Simulation summary

| formula | symmetry | system | experiment | method | remark | result |
|---|---|---|---|---|---|---|
| β-PtO2 | Pnnm | - | PtO2 (phase not stated): formation enthalpy = -134 kJ/mol (298 K) | r2SCAN+D3(BJ) | - | energy of formation -0.6 eV/atom |
| La3Au8In3 | P-1 | neutral Au vacancy (5-fold site), 28-atom cell | - | PBEsol | - | density of states within about 0.4 eV of the Fermi level 0.556 states/eV per atom |
| Sc3Cu2Zn | P4/mmm | - | - | r2SCAN | - | energy of formation -0.3 eV/atom |
| Sr2AgCu3P4 | P-4m2 | neutral Cu on the P site (CuP) (site 1 of 3), supercell size: 30 atoms | - | r2SCAN | - | density of states within about 0.4 eV of the Fermi level 0.306 states/eV per atom |
| Rb2ZrCl4Br2 | I4/m | - | - | PET-MAD-S 1.6+D3(BJ) (machine-learned potential) | - | lowest optical phonon at the zone centre (negative if imaginary) 33.15 cm⁻¹ |
| AgAl7 (11-20) | R-3m | slab thickness = 4.3 Å | - | HSE06 | - | density of states within about 0.2 eV of the Fermi level 0.338 states/eV per atom |
| CsKS (100) | P4/nmm | slab thickness = 12.6 Å | - | MVS | - | ionization energy 3.1 eV |
| SnPb5SeS5 | Pm | - | - | r2SCAN | - | hole mass (harmonic mean over directions) 0.135 m_e |
| ScAg2Sb | P4/mmm | Hf dopant on a Sc site (HfSc), site fraction 1/8 | - | HSEsol | - | density of states within about 0.4 eV of the Fermi level 0.233 states/eV per atom |
| Nb2PdAl3 | P63/mmc | - | - | r2SCAN | - | lattice constant a 5.207 Å; lattice constant c 7.957 Å |
| Cr5B2Ge | I4/mcm | - | - | mBEEF | - | density of states within about 0.4 eV of the Fermi level 0.946 states/eV per atom |
| Sr2TeI2 | C2/m | - | - | HSE06+D3 | - | volume 43 Å³/atom |
| MgZn2Se2Te (010) | Cm | slab thickness = 4.2 Å | - | HSE06 | - | calculated smallest direct gap 3.568 eV |
| Rb4Al5In | Imm2 | - | - | r2SCAN | doubtful: the cell and its end members may not have kept one structure | energy of mixing from Rb2In3 and Rb2Al3 in the I4/mmm structure 15.18 meV/atom |
| Sc4AsSb3 | Cmmm | - | - | SG4 | - | density of states within about 0.4 eV of the Fermi level 0.220 states/eV per atom |
| HfVS2Te2 | P2/m | two-dimensional crystal, 2 ML | - | r2SCAN | - | work function 5.3 eV |
| Ag5Al | - | (11-20)-oriented film, thickness ≈ 9 Å, indexed as {110} in the underlying cubic cell, Cd substituted for the outermost Ag | - | HSE06 | - | calculated band gap 0.0 eV |
| Au5Cu6Zn (001) | Immm | slab thickness = 11.8 Å | - | vdW-DF2 | doubtful | density of states within about 0.2 eV of the Fermi level 0.332 states/eV per atom |
| Y3RhIn2Al3 | P-62m | - | - | PET-MAD-S 1.6 (machine-learned potential) | - | bulk modulus 77 GPa |
| La6NO5 | C2/m | - | - | HSE06 | - | density of states within about 0.4 eV of the Fermi level 0.332 states/eV per atom |
| RbCuMnTeS | C2221 | - | - | PBEsol+DMFT | not the ground state | largest lasting moment of a d shell in the paramagnet 4.735 μB; largest instantaneous moment of a d shell 4.764 μB |
| UAg2Tl2Se4 | C2/m | (010) surface, 8.3 Å film | - | BEEF-vdW | - | net moment 0.2 μB/atom |
| MnPdTe4 | - | (010)-oriented film, thickness ≈ 8 Å, indexed as {11-20} in the underlying hexagonal cell, Fe substituted for the outermost Mn | - | HSE06 | - | net moment 0.5 μB/atom |
| SmSF | P4/nmm | (100) surface, 9.6 Å film | - | SevenNet-0 (machine-learned potential) | - | surface energy 0.8 J/m2 |
| Ga3Al3P5As | P2 | Sn dopant on an Al site (SnAl) (next to 1 As and 3 P), site fraction 1/6 | - | PET-OMAD-S+D3(BJ) (machine-learned potential) | - | substitution energy 1.0 eV |
| L12 Pd3Sn | - | Ga dopant on a Sn site (GaSn), site fraction 1/8 | - | HSE06 | - | substitution energy 0.2 eV |
| Ni2GaSi (110) | P4/mmm | slab thickness = 3.9 Å | - | PBEsol | - | surface energy 1.3 J/m2 |
| Cs4PtO4 (010) | C2/m | slab thickness = 9.9 Å | - | SG4 | doubtful: it includes the strain energy of another functional's geometry | surface energy 0.4 J/m2 |
| RbYbO2 | R-3m | - | - | PBEsol | - | density of states within about 0.4 eV of the Fermi level 2.863 states/eV per atom |
| Na2CdSnBr6 | R3 | neutral Br interstitial (Br_i), supercell size: 30 atoms | - | HSE06 | - | largest shift of a host atom 1.317 Å |
| Y2CS | R-3m | P substituting for C, 1 in 7 | - | r2SCAN | - | substitution energy -2.3 eV |
| GeAs2Te4 | R-3m | Sb dopant on an As site (SbAs), site fraction 1/8 | - | r2SCAN+rVV10 | - | substitution energy -0.3 eV |